First-principles data

wurtzite AlN (P63mc), Pd on Al's site, charge 0, spin 3/2, about C3v symmetry, nucleus: N with 4 Al at 1.88 to 1.90 Å, 4.8 Å from the atom with the most spin, mean of 6 alike by DD-PBE0 on HSE06 geometries → isotropic ¹⁴N hyperfine coupling a 0.71 MHz, axial ¹⁴N hyperfine coupling b (A∥ = a + 2b) 0.31 MHz, quadrupole coupling eQVzz/h of ¹⁴N -0.13 MHz, net spin on the atom (in its Voronoi cell) 0.015 electrons
sinoite (Si2N2O), vanadium on the Si site, charge -2, spin 3/2, about C1 symmetry, nucleus: N with 2 Si at 1.65 Å and 1 V at 2.05 Å, 2.05 Å from the atom with the most spin by hybrid DFT (HSE06) → isotropic ¹⁴N hyperfine coupling a -3.23 MHz, axial ¹⁴N hyperfine coupling b (A∥ = a + 2b) 0.29 MHz, quadrupole coupling eQVzz/h of ¹⁴N 1.28 MHz, field-gradient asymmetry η 0.71, net spin on the atom (in its Voronoi cell) 0.057 electrons, net s spin on the atom (in its PAW sphere) -0.003 electrons
beta-Si3N4 (P63/m), Bi on Si's site, charge -2, spin 1/2, about Cs symmetry, nucleus: N with 3 Si at 1.74 to 1.75 Å, 3.3 Å from the atom with the most spin, mean of 2 alike by DD-PBE0 on HSE06 geometries → isotropic ¹⁴N hyperfine coupling a 4.06 MHz, axial ¹⁴N hyperfine coupling b (A∥ = a + 2b) 0.72 MHz, quadrupole coupling eQVzz/h of ¹⁴N -2.40 MHz, net spin on the atom (in its Voronoi cell) 0.025 electrons
h-BN, B–Al defect pair (B_N–Al_B), at the measured lattice, charge +3, spin 1/2, about Cs symmetry, nucleus: N with 3 B at 1.43 to 1.49 Å, 3.17 Å from the atom with the most spin, mean of 2 alike by r2SCAN on HSE06 geometries (remark: in a test radical the isotropic part was over 25% off the all-electron value) → isotropic ¹⁴N hyperfine coupling a 2.03 MHz, axial ¹⁴N hyperfine coupling b (A∥ = a + 2b) 1.38 MHz
wurtzite GaN (P63mc), F on N's site next to Mn on Ga's site, charge +1, spin 5/2, about Cs symmetry, nucleus: N with 3 Ga at 1.90 to 1.92 Å and 1 Mn at 2.03 Å, 2.03 Å from the atom with the most spin by PBEsol on HSE06 geometries → isotropic ¹⁴N hyperfine coupling a 0.78 MHz, axial ¹⁴N hyperfine coupling b (A∥ = a + 2b) 0.36 MHz, quadrupole coupling eQVzz/h of ¹⁴N -1.20 MHz, net spin on the atom (in its Voronoi cell) 0.093 electrons
cubic diamond (C), N–Mg defect pair (N_C–Mg_C), charge 0, spin 1/2, about Cs symmetry, nucleus: N with 3 C at 1.48 Å and 1 Mg at 1.80 Å, part of the defect, 3.04 Å from the atom with the most spin by r2SCAN on HSE06 geometries (remark: in a test radical the isotropic part was over 25% off the all-electron value) → isotropic ¹⁴N hyperfine coupling a -1.45 MHz, axial ¹⁴N hyperfine coupling b (A∥ = a + 2b) 0.13 MHz
beta-Ga2O3 (C2/m), S–N defect pair (S_O–N_O), charge 0, spin 1/2, on the O site with 3 Ga at a mean 1.91 Å and the O site with 3 Ga at a mean 1.87 Å, about C1 symmetry, nucleus: N with 3 Ga at 1.86 to 1.94 Å, part of the defect and with the most spin by DD-PBE0 on HSE06 geometries (remark: this charge is never the stable one) → isotropic ¹⁴N hyperfine coupling a 33.7 MHz, axial ¹⁴N hyperfine coupling b (A∥ = a + 2b) 41.0 MHz, quadrupole coupling eQVzz/h of ¹⁴N 4.18 MHz, net spin on the atom (in its Voronoi cell) 0.874 electrons
rutile GeO2 (P42/mnm), Si–N defect pair (Si_Ge–N_O), charge 0, spin 1/2, about C2v symmetry, nucleus: N with 1 Si at 1.89 Å and 2 Ge at 1.93 Å, part of the defect and with the most spin by hybrid DFT (HSE06) → isotropic ¹⁴N hyperfine coupling a 33.9 MHz, axial ¹⁴N hyperfine coupling b (A∥ = a + 2b) 42.2 MHz, quadrupole coupling eQVzz/h of ¹⁴N 3.91 MHz, field-gradient asymmetry η 0.04, net spin on the atom (in its Voronoi cell) 0.894 electrons, net s spin on the atom (in its PAW sphere) 0.024 electrons
alpha-Al2O3 (R-3c), N–Ga defect pair (N_O–Ga_Al), charge +2, spin 1/2, about C1 symmetry, nucleus: N with 1 O at 1.44 Å and 3 Al at 1.96 to 2.10 Å, part of the defect and with the most spin by hybrid DFT (HSE06) → isotropic ¹⁴N hyperfine coupling a 31.4 MHz, axial ¹⁴N hyperfine coupling b (A∥ = a + 2b) 39.6 MHz, quadrupole coupling eQVzz/h of ¹⁴N -7.63 MHz, field-gradient asymmetry η 0.55, net spin on the atom (in its Voronoi cell) 0.732 electrons, net s spin on the atom (in its PAW sphere) 0.021 electrons
HfZrO4 (Pc), N on O's site next to N on O's site, polar orthorhombic phase, Hf and Zr in alternate (001) planes, charge +1, spin 1/2, on the O site with 1 Hf and 2 Zr at a mean 2.11 Å and the O site with 1 Hf and 2 Zr at a mean 2.11 Å, about C1 symmetry, nucleus: N with 1 N at 1.36 Å, 2 Zr at 2.19 to 2.20 Å and 2 Hf at 2.34 to 2.90 Å, part of the defect, 1.36 Å from the atom with the most spin by hybrid DFT (HSE06) → isotropic ¹⁴N hyperfine coupling a 4.98 MHz, axial ¹⁴N hyperfine coupling b (A∥ = a + 2b) 14.9 MHz, quadrupole coupling eQVzz/h of ¹⁴N -3.39 MHz, field-gradient asymmetry η 0.85, net spin on the atom (in its Voronoi cell) 0.292 electrons, net s spin on the atom (in its PAW sphere) 0.005 electrons
monoclinic ZrO2 (P21/c), C on O's site next to N on O's site, charge 0, spin 1/2, on the O site with 4 Zr at a mean 2.21 Å and the O site with 3 Zr at a mean 2.09 Å, about C1 symmetry, nucleus: N with 1 C at 1.41 Å and 3 Zr at 2.11 to 2.56 Å, part of the defect and with the most spin by hybrid DFT (HSE06) (remark: this charge is never the stable one) → isotropic ¹⁴N hyperfine coupling a 14.9 MHz, axial ¹⁴N hyperfine coupling b (A∥ = a + 2b) 18.0 MHz, quadrupole coupling eQVzz/h of ¹⁴N -2.61 MHz, field-gradient asymmetry η 0.35, net spin on the atom (in its Voronoi cell) 0.361 electrons, net s spin on the atom (in its PAW sphere) 0.009 electrons